[r2SCAN meta-GGA] Hf3TiO8 [P-1, #2]: phonon cutoff frequency = 816 1/cm, highest Γ-point LO phonon wavenumber = 815 1/cm, ⟨ω_ph⟩ = 376 1/cm, first-moment Debye temperature = 720 K, maximum phonon gap = 0 1/cm, zero-point energy = 69.8 meV/atom